In₃Pt₄Zr₄Te [P4̄3m, cubic]; DFT-r2SCAN; computed bandgap energy: 0.0 eV
RbGaS2 [C2/c]; DFT-HSE06; computed bandgap energy: 3.9 eV
ZnSc2Se4 [Pnma]; r2SCAN+rVV10; bulk modulus B0: 66 GPa
ordered Ga₀.₅Al₀.₅As [Pna2₁, orthorhombic], carriers: holes, level: amset, length: 16, thickness: 5, oxide: 1, gates: 2, supply: 0.7, off: -8; DEVSIM, from AMSET on r2SCAN's bands; pFET on-current Ion: 943 μA/μm